{"formula": "HfSiTe₄ (010)", "sg": "Cmc2₁, no. 36", "case": "Te-terminated, with Te and Te beneath", "xc": "r2SCAN+rVV10", "surface energy [J/m^2]": 0.2}
{"formula": "ZnP2S6", "sg": "C2/c", "case": "Co on Zn's site, in the growth that favours it most", "xc": "r2SCAN with HSE06 band edges", "remark": "further charges may be stable", "charge-state +1 formation energy (E_F at the VB maximum) [eV]": -0.20, "charge-state 0 formation energy (E_F at the VB maximum) [eV]": 0.26, "charge-state -1 formation energy (E_F at the VB maximum) [eV]": 2.41, "charge-state -2 formation energy (E_F at the VB maximum) [eV]": 4.78, "charge-state -3 formation energy (E_F at the VB maximum) [eV]": 7.04}
{"formula": "Y4Ti3GeO14", "sg": "R-3m", "case": "Ti on Ge's site", "xc": "r2SCAN with HSE06 band edges", "remark": "further charges may be stable", "(0/+3) transition level above the valence band [eV]": 0.77, "(0/+3) transition level below the conduction band [eV]": 3.72}
{"formula": "Sc₈C₂N₃ (201̄)", "sg": "C2/m, no. 12", "case": "Sc₄N₂-terminated, with Sc₄C₂N beneath", "xc": "DFT (r2SCAN)", "work function Φ [eV]": 2.7}